1. ReMoSe4 (space group R3m), on the lattice of MoReS4: DFT-LDA electronic density of states near the Fermi level (within about 0.2 eV) 0.453 states/eV per atom